DFT results

Calculations on the reaction [C4H9S]* + ZrCp(NMe2)3 → NMe2* + [C4H9S]Zr(C5H5)(NMe2)2 (ZrCp(NMe2)3 = (cyclopentadienyl)tris(dimethylamido)zirconium) at a full inhibitor layer of butanethiol (bound by BuSH → C4H9S* + ½ H2; 5.6 per nm²) on clean TiN(100) (A = 1.78 nm², P = 10 Pa) with transition-state theory on optB88-vdW//r²SCAN+rVV10 (remark: not checked against measurements; a structure isn't fully relaxed; from a constrained structure, not a true saddle; the final products' energy is unknown; the reference layer relaxed to a lower form; with estimated vibrations) yield a log10 of net reaction events per site per second at 150 °C, disregarding competing reactions of -91.6, a log10 of net reaction events per site per second at 250 °C, disregarding competing reactions of -75.5 and a log10 of net reaction events per site per second at 350 °C, disregarding competing reactions of -64.5.
Calculations on the reaction Hf(NMe2)4 → Hf(NMe2)3* + NMe2* (Hf(NMe2)4 = tetrakis(dimethylamido)hafnium) at a full inhibitor layer of aniline (bound by aniline → C6H6N* + H*; 1.7 per nm²), less one molecule per cell, on clean, unfunctionalized surface of amorphous HfO₂ (A = 1.19 nm², P = 10 Pa) with transition-state theory on rev-vdW-DF2//r²SCAN+rVV10 (remark: not checked against measurements; from a constrained structure, not a true saddle; one patch of a glass that a learned potential made; other bonds change too; the constraint may raise the top; the reference layer relaxed to a lower form; with estimated vibrations) yield a log10 of net reaction events per site per second at 150 °C, disregarding competing reactions of 2.4, a log10 of net reaction events per site per second at 250 °C, disregarding competing reactions of 3.9 and a log10 of net reaction events per site per second at 350 °C, disregarding competing reactions of 4.0.
With transition-state theory on rev-vdW-DF2//r²SCAN+rVV10, we obtain for the reaction C4H10N* + H2O → BuNH2 + OH* at a full inhibitor layer of butylamine (bound by BuNH2 → C4H10N* + ½ H2; 6.1 per nm²) on bare W(110) (1.48 nm² cell, gas at 10 Pa) (remark: r2SCAN+rVV10 missed its lab check on layers' densities and losses; the loss may only thin the layer) a log10 of net reaction events per site per second at 150 °C, disregarding competing reactions of -6.2, a log10 of net reaction events per site per second at 250 °C, disregarding competing reactions of -4.7, a log10 of net reaction events per site per second at 350 °C, disregarding competing reactions of -3.7 and a log10 of net reaction events per site per second at 450 °C, disregarding competing reactions of -3.0.
With transition-state theory on r²SCAN+rVV10, we obtain for the reaction O-H* + MoCl5 → O-MoCl4* + HCl at a full inhibitor layer of (dimethylamino)dimethyl(3,3,3-trifluoropropyl)silane (bound by SiMe2(C2H4CF3)(NMe2) + H* → SiC5H10F3* + C2H7N; 2.1 per nm²), less one molecule per cell, on amorphous SiO₂ film surface with an areal OH density of 4.1/nm² (A = 1.45 nm², P = 10 Pa) (remark: not checked against measurements; one patch of a glass that a learned potential made; the slab has a lower form; with estimated vibrations) a log10 of net reaction events per site per second at 250 °C, disregarding competing reactions of 0.0, a log10 of net reaction events per site per second at 400 °C, disregarding competing reactions of -0.2 and a log10 of net reaction events per site per second at 550 °C, disregarding competing reactions of -0.3.
Calculations on the reaction [C6H17N2Si]* + HfCpCl3 → Cl* + [C6H17N2Si]Hf(C5H5)Cl2* (HfCpCl3 = trichloro(cyclopentadienyl)hafnium) at a full inhibitor layer of bis(dimethylamino)dimethylsilane (bound by SiMe2(NMe2)2 → SiC6H17N2* + ½ H2; 1.9 per nm²) on clean Ru(0001) (A = 1.57 nm², P = 10 Pa) with transition-state theory on optB88-vdW//r²SCAN+rVV10 (remark: not checked against measurements; from a constrained structure, not a true saddle; the product can fall back, so it assumes a further step that takes 1 s; with estimated vibrations) yield a log10 of net reaction events per site per second at 150 °C, disregarding competing reactions of -9.8.
Calculations on the reaction RuCp2 → Ru(C5H5)* + C5H5* (opening one of the surface's Si-N bonds; RuCp2 = bis(cyclopentadienyl)ruthenium) on amorphous Si₃N₄ slab terminated by F (4.3 per nm²) and NH (4.3 per nm²) (A = 1.16 nm², P = 10 Pa) with transition-state theory on HSE06-D3(BJ)//r²SCAN+rVV10 (remark: r2SCAN+rVV10 missed its lab check on sticking probabilities; a higher saddle may lie on the way; crowded by its periodic images; its edge-sharing tetrahedra may be unusually reactive; one patch of a glass that a learned potential made; the product can fall back, so it assumes a further step that takes 1 s; the saddle covers only part of the step; the slab has a lower form; with estimated vibrations) yield a log10 of net reaction events per site per second at 150 °C, disregarding competing reactions of -36.2, a log10 of net reaction events per site per second at 250 °C, disregarding competing reactions of -31.7, a log10 of net reaction events per site per second at 350 °C, disregarding competing reactions of -28.7 and a log10 of net reaction events per site per second at 450 °C, disregarding competing reactions of -26.4.
With transition-state theory on optB88-vdW//r²SCAN+rVV10, we obtain for the reaction CH3O3S* + H2 → MeSO3H + H* at a full inhibitor layer of methanesulfonic acid (bound by MeSO3H → CH3SO3* + ½ H2; 5.9 per nm²) on clean Mo(110) (A = 1.54 nm², P = 10 Pa) (remark: r2SCAN+rVV10 missed its lab check on layers' densities and losses; a higher saddle may lie on the way; an unconfirmed saddle; the loss may only thin the layer; with estimated vibrations) a log10 of net reaction events per site per second at 150 °C, disregarding competing reactions of -11.7, a log10 of net reaction events per site per second at 250 °C, disregarding competing reactions of -7.9, a log10 of net reaction events per site per second at 350 °C, disregarding competing reactions of -5.5 and a log10 of net reaction events per site per second at 450 °C, disregarding competing reactions of -3.7.
With transition-state theory on r²SCAN+rVV10, we obtain for the reaction [C5H7O2]* + Hf(NMe2)4 → NMe2* + [C5H7O2]Hf(NMe2)3* (Hf(NMe2)4 = tetrakis(dimethylamido)hafnium) at a full inhibitor layer of acetylacetone (enol) (bound by Hacac + OH* → C5H7O2* + H2O; 3.6 per nm²) on amorphous Al2O3 with 7.2 OH per nm² (1.11 nm² cell, gas at 10 Pa) (remark: not checked against measurements; from a constrained structure, not a true saddle; one patch of a glass that a learned potential made; the product can fall back, so it assumes a further step that takes 1 s; the slab has a lower form; the top may be a constrained point on the way into the layer; with estimated vibrations) a log10 of net reaction events per site per second at 150 °C, disregarding competing reactions of -25.1 and a log10 of net reaction events per site per second at 250 °C, disregarding competing reactions of -21.5.